Crystal; System; Theory; Remark; Result
elementary step acac* + CH3CH2OH* -> Hacac* + CH3CH2O* on the Mo(110) surface; Hacac: acetylacetone (enol), acac: acetylacetonate; rev-vdW-DF2; not checked against measurements; reaction energy (each species adsorbed separately) -0.37 eV
amorphous SiO2 with 4.1 OH/nm²; "reaction O-H* + Mo(C6H6)2 → O-Mo(C6H6)(C6H6·H)* at a full inhibitor layer of bis(dimethylamino)dimethylsilane (bound by SiMe2(NMe2)2 + H* → SiC4H12N* + C2H7N; 2.1 per nm²), less one molecule per cell,, supercell area of 1.45 nm²"; HSE06-D3(BJ)//r2SCAN+rVV10; "not checked against measurements; a structure isn't fully relaxed; one patch of a glass that a learned potential made; the reference layer relaxed to a lower form; the slab has a lower form"; reaction energy (from the separated reactants to the adsorbed products) -0.28 eV
*CH2CH + *O → *CH2C + *OH on Ru(10-11); -; rev-vdW-DF2; not checked against measurements; reaction energy (each species adsorbed separately) -0.04 eV
the reaction cyclo[CH(SiH2)CHCHCHCH]* → cyclo[CH(SiH)CHCHCHCH]* + H* on Ni/Si-terminated NiSi(010) (axes b < a < c); -; rev-vdW-DF2; not checked against measurements; reaction energy (each species adsorbed separately) -0.19 eV
bimolecular surface reaction of WOCl4 and BH2 adsorbates to WOCl3 and BH2Cl adsorbates on the (110) face of tungsten; -; RPBE//rev-vdW-DF2; this method puts whole depositions too far uphill; reaction energy (each species adsorbed separately) -0.67 eV
otherwise clean Si (001)-2×1 surface with +1.5% in-plane lattice strain; "reaction SiH3* → SiH2* + H* (decomposition of an adsorbed fragment; the group's H moves to a surface Si atom that is three or more bonds from its site, and its Si atom bonds to a surface Si atom that is two bonds from its site) at the two atoms of one dimer (Si-SiH3 and Si-H), surface supercell of 2.44 nm²"; RPBE//r2SCAN+rVV10; "not checked against measurements; a bare dimer is flat rather than buckled in some state; on this stretched face a flat dimer may be lower"; "reaction energy -0.29 eV; reaction energy (to the product, at the best site found) -0.65 eV"
reaction chain-C6* → 2 CCC* on Al-terminated γ-TiAl(110); chain-C6: a chain of bare carbon atoms; r2SCAN+rVV10//rev-vdW-DF2; "not checked against measurements; the slab's lower magnetic state isn't used"; reaction energy (each species adsorbed separately) -0.69 eV
reaction Rh(acac)* + H* → Rh* + Hacac* on Rh(111); Hacac: acetylacetone (enol), acac: acetylacetonate; RPBE//rev-vdW-DF2; this method puts whole depositions too far uphill; reaction energy (each species adsorbed separately) 0.57 eV